First-principles data

Task: estimate the PBE result for Hf3VCN3 [I4mm] (+0.5% isotropic strain within the (001) plane) (remark: doubtful).
Answer: volume 11.4 Å³/atom

Task: estimate the PW91 result for B2 CoAl.
Answer: volume 11.6 Å³/atom